- dissociation of adsorbed Mo(NH)F3 into adsorbed Mo(NH)F2 and F on Mo/N-terminated β-Mo2N(001): rev-vdW-DF2 breaking Mo-F bond distance at the TS 3.45 Å, imaginary frequency of the transition state (magnitude, rigid slab) 49 cm^-1, Bader charge on the adsorbate in the transition state (net) -1.43 e, zero-point energy correction to the forward activation energy -0.02 eV
- alpha-quartz silica, point defect N(i), net spin 0 μB at charge -1 and 1 μB at charge -2, in a metastable form at charge -1: DD-r²SCAN (remark: a lower electronic state was found; one charge is never the lowest (negative U); such values missed their lab check) reorganization energy in charge state -1, from the optimized geometry of charge state -2 3.34 eV
- gaseous Ru(PF3)4, name: tetrakis(trifluorophosphine)ruthenium: ωB97M-V//ωB97X-D3(BJ) Ru 4d weight in the excess-electron MO of the relaxed anion 39 %, P 3p weight in the excess-electron MO of the relaxed anion 26 %, P 3s weight in the excess-electron MO of the relaxed anion 13 %, F 2p weight in the excess-electron MO of the relaxed anion 9 %, proportion of the added electron's orbital lying outside the occupied shells of the free atoms at the optimized anion geometry 8 %, r_rms of the extra electron's orbital in the relaxed anion 1.9 Å
- electron-impact cracking of CH2NH2 gas to NH2⁺ + CH2 + 2e⁻, parent molecule: aminomethyl radical: PBE0-D3(BJ)//ωB97X-D3(BJ) (remark: not checked against measurements) reaction threshold energy from thermochemistry at 0 K 15.47 eV